crystal	case	theory	remark	harmonic frequency [cm-1]
α-cristobalite SiO2(101) with 4.9 single silanols per nm²	band of the symmetric Si-O stretch of O bonded to two Si (mixed with the symmetric Si-O stretch of O bonded to C and Si; skeletal bend at Si bonded to four O; one mode per cell) at the reacting site after the step O-H* + Si(nPr)(OMe)3 → O-Si(OMe)3* + C3H8, 1.6 nm² cell	r2SCAN+rVV10	such values missed their lab check in r2SCAN+rVV10; the product may have lower forms	780